At the HSE06 level, tetragonal TaPt in P4/mmm shows a θ_D from elastic constants of 346.0 K.
According to PBEsol, IrCuAl4 in P4/mcc has an electronic density of states near the Fermi level (within about 0.4 eV) of 0.406 states/eV per atom, a modulus of rigidity (Hill average) of 19.75 GPa, an E_VRH of 56.05 GPa, a stiffness matrix element C11 of 138.4 GPa, a stiffness matrix element C12 of 136.3 GPa and a stiffness matrix element C13 of 80.39 GPa.
At the vdW-DF-cx level, monoclinic Tl₂Pb₂S₃ in C2/m (-1% (001) biaxial strain) shows a computed bandgap of 0.2 eV.
At the r2SCAN level, β-Sn₃N₄ in P6₃/m shows a computed bandgap of 0.5 eV. Experiment gives Sn3N4 (γ, spinel, Fd-3m) a band gap of 1.55 eV.
According to PBEsol, monoclinic Mg₂Sb₃As in C2 has a bulk modulus B_0 of 33 GPa.
According to r2SCAN, trigonal Cd₃STe₂ in P3̄m1 (constrained to the Ca₃STe₂ lattice) has an electronic density of states near the Fermi level (within about 0.2 eV) of 0.287 states/eV per atom.
According to rVV10, monoclinic Te₃SeO₈ in Pm (remark: doubtful: the cell and its end members may not have kept one structure) has an energy relative to the composition-weighted average of SeO₂ and TeO₂ in their Pmc21 forms of 1.408 meV atom⁻¹.
At the r2SCAN level, BePb2SnTe4 in P2/m shows a mass density of 7.205 g/cm3, a mean nearest-neighbour (NN) spacing of 2.945 Å, a cell parameter a of 7.517 Å, a b of 4.425 Å, a c of 7.692 Å and a conventional-cell β of 108.5 deg.
According to sX-LDA, tetragonal BaCu₂O₂ in I4₁/amd ([100]–[001] shear strain: +1.5%) has a computed direct band gap of 2.990 eV.
At the MACE-MPA-0 (machine-learned potential) level, tetragonal LuMn₂Si₂ in I4/mmm shows an E_form of -0.7 eV per atom.
According to MACE-MPA-0 (machine-learned potential), tetragonal MgCd₂HgTe₄ in P4̄2m has a cell volume per atom of 36 Å³/atom.
At the PBEsol level, Pd3Al in P4/mbm shows an E_form of -0.7 eV per atom.